First-principles data

TiGeSi (space group F222), (110) surface, 4.2 Å film
functional: DFT-PBEsol
WF: 3.8 eV

B20 cobalt monosilicide(001) slab, 6.6 Å thin film
functional: DFT-PBE
WF: 4.6 eV
experimental value: CoSi (P213): work function = 4.87 eV (polycrystal)

FePtSi₂(001) slab (space group P2₁, monoclinic), 9.4 Å thin film
functional: WC
remark: doubtful
WF: 4.9 eV

antimony telluride, Bi atom occupying a Te lattice site (6-fold site) in a sheet, in-plane strain εxx = εyy = -0.5%, 4.76% Bi
functional: DFT (LDA)
WF: 4.9 eV